Computed values

Be2 S1 Se4 Zn3(100) surface (I-4m2, #119), d_slab = 7.6 Å by r²SCAN => specific surface energy 0.42 J m⁻²
Zr2CoNiSb2 (I-42d) by MACE-MPA-0 (machine-learned potential) => bulk modulus K 166 GPa
Ru1 Sc1 Ta2(010) surface (Immm, #71), d_slab = 6.7 Å by HSE06 => work function 4.51 eV
NaSe2 (I-42d), Sr substituting for Na (site 1 of 2), 1 in 16 by LDA (remark: doubtful: it includes the strain energy of another functional's geometry) => substitution energy -1.72 eV
Co1 Fe3 (I4/mmm, #139), neutral Co_Fe (site 3 of 3), 32-atom supercell by HSE06 => net spin magnetization integrated over the cell 82.48 Bohr magnetons, maximum site-projected spin moment 3.138 Bohr magnetons
Ti2CAs (R-3m), (11-20) surface, 7.9 Å film by HSE06 => work function 4.27 eV
Bi2 S1 Se2(001) surface (Pnma, #62), d_slab = 11.5 Å by HSE06 => IP 5.93 eV
YPd4P2 (P42/mnm), neutral P vacancy, 28-atom cell, from the pure elements by MS0 (remark: doubtful: it includes the strain energy of another functional's geometry) => energy of formation 1.97 eV
Ge3 Hf5 (P6_3/mcm, #193) by r2SCAN+D3(BJ)-ATM+SOC => near-Fermi-level density of states (DOS, window half-width ≈ 0.4 eV) 0.472 states/eV per atom
Si1 Sn1(100) surface (Pmna, #53), 8.3 Å layer with hydrogen surface passivation by LDA => calculated energy gap 0.86 eV
TaMoSe4 (Pm), sheet, 3 layers by r2SCAN+D3(BJ) => average nearest-neighbour interatomic distance 2.548 Å, thickness d from the bottommost to the topmost atom 16.10 Å, average layer spacing d_avg 6.378 Å
Ba2 F4 O3 W1 (Cc, #9), As_O (site 3 of 3), substitution level 1/12 by GGA-PBEsol => substitution energy 7.17 eV